Computed values

r²SCAN run on hexagonal Rh2HfSn(10-12) (space group P6_3/mmc, no. 194) finished: surface energy per unit area = 1.60 J m-2
r²SCAN run on monoclinic Mg15Te4Se11(100) (space group P2_1, no. 4) finished: surface energy per unit area = 0.44 J m-2